At the GGA-PBEsol level, Hf3Ir2Os4Sc3 (P-3m1) shows an electrical resistivity due to phonon scattering at 300 K along the least resistive direction, with spin-orbit interaction of 2.83 micro-ohm cm, a ratio of the largest to the smallest principal resistivity with spin-orbit coupling (SOC) of 1.03, a phonon-limited resistivity at 77 K from the Ziman formula, including spin-orbit coupling of 0.46 micro-ohm cm, a temperature coefficient of the phonon-limited resistivity at 300 K with spin-orbit coupling of 0.363 % per K, a Drude relaxation time at 300 K with spin-orbit coupling of 83.1 fs and a PBEsol plasma energy including spin-orbit coupling of 4.54 eV.
According to GGA-PBEsol, B27 BHf has an electrical resistivity due to phonon scattering at 300 K along the least resistive direction, with spin-orbit interaction of 11.18 micro-ohm cm, a ratio of the largest to the smallest principal resistivity with spin-orbit coupling (SOC) of 2.40, a phonon-limited resistivity at 77 K from the Ziman formula, including spin-orbit coupling of 2.26 micro-ohm cm, a temperature coefficient of the phonon-limited resistivity at 300 K with spin-orbit coupling of 0.411 % per K, a Drude relaxation time at 300 K with spin-orbit coupling of 12.6 fs and a PBEsol plasma energy including spin-orbit coupling of 4.67 eV.
At the GGA-PBEsol level, PtTe (P63mc) shows an electrical resistivity due to phonon scattering at 300 K along the least resistive direction, with spin-orbit interaction of 20.69 micro-ohm cm, a ratio of the largest to the smallest principal resistivity with spin-orbit coupling (SOC) of 7.08, a phonon-limited resistivity at 77 K from the Ziman formula, including spin-orbit coupling of 6.09 micro-ohm cm, a temperature coefficient of the phonon-limited resistivity at 300 K with spin-orbit coupling of 0.345 % per K, a Drude relaxation time at 300 K with spin-orbit coupling of 9.1 fs and a PBEsol plasma energy including spin-orbit coupling of 4.31 eV.
According to GGA-PBEsol, B2 AlRh (Pm-3m) has an electrical resistivity due to phonon scattering at 300 K along the least resistive direction, with spin-orbit interaction of 4.45 micro-ohm cm, a ratio of the largest to the smallest principal resistivity with spin-orbit coupling (SOC) of 1.00, a phonon-limited resistivity at 77 K from the Ziman formula, including spin-orbit coupling of 0.52 micro-ohm cm, a temperature coefficient of the phonon-limited resistivity at 300 K with spin-orbit coupling of 0.389 % per K, a Drude relaxation time at 300 K with spin-orbit coupling of 46.3 fs and a PBEsol plasma energy including spin-orbit coupling of 4.87 eV.